When a Co-on-Mn substitution (CoMn) (next to 4 Mn and 4 Si) in Heusler-type Mn3Si (sublattice concentration 1/24) is calculated with optB86b-vdW (remark: doubtful), the density of states within about 0.4 eV of the Fermi energy is 0.924 states/eV per atom, the DOS spin polarization near EF is 63.74 %, the cell spin magnetic moment is 10.56 μ_B and the largest atomic spin magnetic moment is 2.202 μ_B. We ran DFT-r2SCAN on ordered Cd0.6Zn0.4Se0.2Te0.8 [Imm2, #44] and found that its hole conductivity effective mass (directional harmonic mean) is 0.228 m₀. We ran DFT-PBEsol on Ni5Co4Mn3 [Amm2, #38] and found that its length of lattice vector a is 3.452 Å, its lattice constant b is 14.77 Å and its unit-cell parameter c is 4.925 Å. When an In-on-Ge substitution (InGe) in Ge3P4 [P-43m, #215] (sublattice concentration 1/24) is calculated with DFT-r2SCAN, the substitutional energy is 0.3 eV. We ran MACE-MPA-0 (machine-learned potential) on SiSO [I212121, #24] and found that its modulus of rigidity (Hill average) is 14.88 GPa, its Hill Young's modulus EH is 38.94 GPa, its Poisson's ratio (Voigt–Reuss–Hill average) is 0.308, its longitudinal wave velocity of the polycrystalline aggregate is 4.866 km s⁻¹, its transverse wave speed cT in a polycrystalline solid is 2.561 km s⁻¹ and its Debye temperature derived from elastic moduli is 321.9 K. When a neutral Al vacancy (VAl) (next to 8 Al and 4 Mo) in Al5RuMo2 [P4/mmm, #123] (32-atom simulation cell, with respect to the elemental phases) is calculated with DFT-HSE06 (remark: doubtful: it includes the strain energy of another functional's geometry), the formation enthalpy is 1.5 eV. When the (010) surface of MgCdSeTe [Cc] (17.6 Å film) is calculated with DFT (LDA), the electron affinity (EA) is 4.3 eV. When Ga substituting for Pt in PtPd3Al3Si [R3] (1 in 4) is calculated with DFT-HSE06, the density of states within about 0.4 eV of the Fermi energy is 0.211 states/eV per atom. We ran DFT-r2SCAN on Al3Co4Mn [R-3m, #166] and found that its density of states within about 0.4 eV of the Fermi energy is 0.467 states/eV per atom, its DOS spin polarization near EF is 38.15 % and its largest atomic spin magnetic moment is 3.292 μ_B. We ran DFT-PBEsol on the (110) surface of Ag4Al3 [C2/m] (8.3 Å film) and found that its calculated E_gap is 0.0 eV. When La5As4Bi (110) [I4/mmm, #139] (t_film = 6.2 Å) is calculated with HSE12s, the VBM depth below vacuum is 3.9 eV. When RhFe7 [Im-3m, #229] is calculated with DFT-PBEsol, the density of states within about 0.4 eV of the Fermi energy is 0.873 states/eV per atom, the DOS spin polarization near EF is 18.38 % and the largest atomic spin magnetic moment is 2.535 μ_B. When a Li-on-Ag substitution (LiAg) (6-fold site) in Ag3Zr3S8 [R-3m, #166] (sublattice concentration 1/6) is calculated with DFT-HSE06, the density of states within about 0.4 eV of the Fermi energy is 0.170 states/eV per atom. When a neutral In self-interstitial (In_i) in InAg6Sb [P4/mmm, #123] (32-atom simulation cell, with respect to the elemental phases) is calculated with PET-MAD-S 1.6 (machine-learned potential), the formation enthalpy is 2.1 eV. We ran DFT-r2SCAN on the (100) surface of K2TlPO4 [Imm2] (14.2 Å film) and found that its electron affinity (EA) is 2.4 eV. We ran DFT-r2SCAN on a Hg-on-Cd substitution (HgCd) (site 1 of 2) in Zn3Cd2MgO6 [Pm, #6] (sublattice concentration 1/4) and found that its length of lattice vector a is 5.710 Å, its lattice constant b is 3.307 Å, its unit-cell parameter c is 8.399 Å, its average nearest-neighbor distance at the 4-coordinate dopant site is 2.228 Å and its volume change per atom is 0.422 %. We ran SOGGA11 on Ru3CoMn2Ca3P6 [F222, #22] (remark: doubtful: it includes the strain energy of another functional's geometry) and found that its ΔEf is -0.9 eV/atom. When a Ru-on-Ir substitution (RuIr) in NiAs-type IrSb (sublattice concentration 1/24) is calculated with PET-OMat-S (machine-learned potential), the substitutional energy is 0.2 eV. We ran DFT-r2SCAN on In4Ni2Mg (10-11) [R-3m, #166] (t_film = 11.1 Å) and found that its specific surface energy is 0.9 J/m^2. We ran DFT-r2SCAN on a Cu-on-Fe substitution (CuFe) in NiFeMn2 [P4/mmm, #123] (sublattice concentration 1/8) (remark: doubtful) and found that its substitutional energy is -0.1 eV. We ran DFT-r2SCAN on AuMoV2 (110) [P4/mmm, #123] (t_film = 6.6 Å) and found that its mean NN distance is 2.570 Å, its z_max − z_min of the slab's atomic positions is 4.385 Å and its minimum interatomic distance is 2.503 Å. We ran DFT-r2SCAN on the (0001) surface of NiSe [P63/m] (3.7 Å film) and found that its mean NN distance is 2.226 Å, its z_max − z_min of the slab's atomic positions is 2.025 Å and its minimum interatomic distance is 2.226 Å. When Rb2Cs2OBr2 [I4/mmm, #139] is calculated with WC, the calculated E_gap is 1.1 eV. When a Sn-on-Al substitution (SnAl) (next to 2 As and 2 P) in ordered Ga0.5Al0.5P0.25As0.75 [Amm2, #38] (sublattice concentration 1/8) is calculated with DFT-HSE06 (remark: doubtful), the substitutional energy is 2.2 eV.